formula, space group, method, remark, result
La3V4Fe3, P4/nmm, DFT-r2SCAN, the magnetic order is undecided, maximum magnetic moment on an individual atom 2.35 μ_B; net magnetization 0.08 T; magnitude of the spin polarization at the Fermi level 6 %
MoAl₄C₃, P-1, DFT-r2SCAN, -, D_calc 3.55 g/cm³; decomposition energy ΔEd (compound minus competing phases) 150 meV per atom; cohesive energy (E_coh) 5.44 eV per atom; electronic DOS g(EF) 0.22 per eV per atom